Calculations on C2N5Nb4Ta3 (space group R3m, no. 160) with DFT (PBEsol) yield an electronic DOS in a window of about ±0.4 eV centered on the Fermi energy of 0.389 states/eV per atom.
With hybrid DFT (HSE06), we obtain for Cd3ZnTe2Se2 (space group Pm) (P1 order with 58% unlike pairs) a calculated bandgap of 1.44 eV.
With hybrid DFT (HSE06), we obtain for Ga4GeO4 (space group Cmc21) a calculated lowest direct band-gap energy E_dir of 2.826 eV.
Calculations on RuIrO4 (space group Cmmm) (+2% uniaxial strain along [010]) with DFT (PBEsol) yield an electronic DOS in a window of about ±0.2 eV centered on the Fermi energy of 0.488 states/eV per atom, a strain energy E_s of 5.257 meV atom⁻¹ and a uniaxial stress (tension positive) of 8.336 GPa.